CoSi (P2₁3, #198), unsupported (100) film with a thickness of 1.1 nm, made, 20 atomic layers thick, both Co/Si surface layers 0.87 Å above the subsurface Co/Si layer as cut / RPBE on rescaled r2SCAN geometries (remark: functionals differ widely on its moments) / maximum atomic magnetic moment 0.24 μB / min. on-site moment μ_min (negative if antiparallel to μ_max) -0.02 μB / sum of local magnetic moments per 20-atom cell 1.04 μB
CH3CHC adsorbed on Ni(111) / RPBE//rev-vdW-DF2 (remark: the same calculation in rev-vdW-DF2 missed its lab check) / formation energy ΔE_f with respect to gaseous CH₄ and H₂ 3.46 eV
bixbyite Y₂O₃, Ru atom occupying an Y lattice site, Wyckoff 8a site, 6-fold coordinated by O, mean neighbour distance 2.28 Å / r2SCAN with HSE06 band edges / zero-phonon line (ZPL) for hole capture at q = 0 3.06 eV / relaxation energy E_rel (hole capture, initial charge 0) 0.83 eV / ⟨ħω⟩ (h⁺ capture, initial q = 0) 64 meV / S (Huang–Rhys, lower bound) for h⁺ capture at q = 0 13.0 / classical barrier for nonradiative hole capture in charge state 0 1.50 eV / photoluminescence linewidth at room temperature for recombination of a valence-band hole with the defect in charge state 0 0.59 eV
the reaction SiH2F* → SiHF* + H* on Ni/Si-terminated NiSi(111) / harmonic transition-state theory on rev-vdW-DF2 (remark: this method missed its lab check on barriers) / log10(k_1/s⁻¹), forward step, T = 200 °C 8.7 / log10(k_1/s⁻¹), forward step, T = 300 °C 9.3 / log10(k_1/s⁻¹), forward step, T = 400 °C 9.8 / log10 of the reverse rate constant in s⁻¹ at 300 °C, per site at unit coverages 5.0
gas-phase dissociative electron attachment e⁻ + GaMe(iBu) → GaMe + iBu⁻ / PBE0-D3(BJ)//ωB97X-D3(BJ) (remark: not checked against measurements) / 0 K thermochemical limit for the reaction 1.39 eV
excess Ru atom in non-crystalline Ta₂O₅, +3 charge state, Fermi level at the middle of the gap, averaged over supercells using the most stable site in each / PBEsol on r2SCAN geometries (remark: not checked against measurements; a learned potential made the glass) / solution energy relative to bulk Ru 1.42 eV / E_sol (ref. free Ru atom) -6.35 eV
[Fe(C₅H₇O₂)(OH)(H₂O)₃]+ (solvent: water), octahedral, sextet, ligand bound by 2 carbonyl O; ligand, in any protonation state: acetylacetonate / ωB97M-V/SMD//B3LYP-D4 with no outer waters / IAO charge on Fe 1.89 e / intrinsic atomic orbital charge on the acetylacetonate ligand -0.60 e / IAO partial charge of the OH ligand -0.62 e / average intrinsic atomic orbital (IAO) charge per coordinated water molecule 0.11 e / highest IAO charge on any H atom 0.441 e / electron spin population at the iron centre 4.30
wz-Al₀.₆₇Sc₀.₃₃N with a cation-site La concentration of 8.33%, stress-free, single Al₂₈Sc₁₆La₄N₄₈ special quasirandom structure, collective polarization reversal through the hexagonal-BN-like intermediate / DFT (LDA) (remark: the same calculation in r2SCAN+rVV10 missed its lab check; real films switch at far lower fields) / intrinsic E_c from the steepest slope of the path (forward) 14.8 MV/cm / intrinsic coercive field from the maximum slope of the switching path, backward 15.7 MV/cm
zincblende SiGe (F-43m, #216), B interstitial, atomically ordered alloy, net magnetization 1 μB/cell (q = 0), 0 μB/cell (q = -1), metastable structure at q = -1 / HISS (remark: one charge is never the lowest (negative U); a lower electronic state was found; such values missed their lab check) / vertical absorption energy for exciting an electron from the defect at charge -1 to the conduction band 0.43 eV / vertical emission energy for recombination of a valence band hole with the defect in charge state -1 0.92 eV
β-Si₃N₄(0001) functionalized with NH₂ at 6.0/nm² and NH at 6.0/nm², band of the Si-N stretch of NH2 bonded to Si (mixed with the motion of the slab's own bonds; one mode per cell) at the reacting site after the step N-H* + Hf(NMe2)4 → N-Hf(NMe2)3* + HNMe2, A_cell = 1.5 nm² / DFT-PBEsol (remark: the product may have lower forms) / mean internuclear distance r of the bonds taking part in the stretch 1.715 Å
gas-phase dissociative ionization e⁻ + SnMeBr3 → SnMeBr2 + Br⁺ + 2 e⁻ / r2SCAN-D4//ωB97X-D3(BJ) (remark: not checked against measurements) / 0 K thermochemical limit for the reaction 14.96 eV
dissociation of SiH₂OC(CH₃)(CHC(CH₃)(O))* into acac* and SiH₂* on Si-terminated IrSi(011) (b < a < c setting), acac: acetylacetonate / optB88-vdW//rev-vdW-DF2 (remark: the same calculation in rev-vdW-DF2 missed its lab check; the saddle is mainly another motion than the bond's breaking) / activation energy from the adsorbed reactant 1.16 eV
gas-phase dissociation MoO2Cl2(OMe2)⁺ (in loosely held pieces) → MoO2Cl(OMe2)⁺ + Cl / ωB97M-V//ωB97X-D3(BJ) (remark: not checked against measurements) / dissociation energy (T = 0 K) 0.91 eV
H-transfer step from adsorbed CH₃C(O)₂CHC(CH₂)O to the Ru(10-11) surface, CH₃C(O)₂CHC(CH₂)O* → CH₃C(O)₂CHC(CH)O* + H* / harmonic transition-state theory on RPBE//rev-vdW-DF2 / log10(k_1/s⁻¹), forward step, T = 200 °C 3.5 / log10(k_1/s⁻¹), forward step, T = 300 °C 5.2 / log10(k_1/s⁻¹), forward step, T = 400 °C 6.5 / log10 of the reverse rate constant in s⁻¹ at 300 °C, per site at unit coverages 6.8
polar orthorhombic (Pca21) ZrO₂ with Ba on 3.12% of the cation sites and compensating vacancies on 1.56% of the O sites, (001)-oriented film at -2% biaxial strain, single Zr₃₁BaO₆₃ special quasirandom structure, lowest unconstrained polarization-switching path found for 32 formula units / r2SCAN+rVV10 (remark: not checked against measurements; the path passes a structure below both polar states) / barrier height for polarization switching 25.7 meV per formula unit
elementary step SiCl₂I* → SiClI* + Cl* on the Ni-terminated (100) surface of δ-Ni₂Si (axes b < a < c) / harmonic transition-state theory on RPBE//rev-vdW-DF2 (remark: a bond is so stretched that an adsorbate may be little more than its pieces) / log10(k_1/s⁻¹), forward step, T = 200 °C 10.1 / log10(k_1/s⁻¹), forward step, T = 300 °C 10.6 / log10(k_1/s⁻¹), forward step, T = 400 °C 10.9